Compound & System & Theory & Remark & Classical electron capture barrier at charge -1 from the configuration coordinate diagram [eV] & Marcus barrier for electron capture in charge state -1 [eV] \\
\hline
monoclinic HfO2 & F atom occupying an O lattice site neighboring an interstitial H atom, on the O site with 4 Hf neighbours at a mean 2.20 Å, net spin 1 μB at charge -1 and 0 μB at charge -2, in a metastable form at charge -1 & DD-r2SCAN & it has rearranged away from the named sites; one charge is never the lowest (negative U); such barriers missed their lab check, and real ones can be far lower & 0.00 & 0.01 \\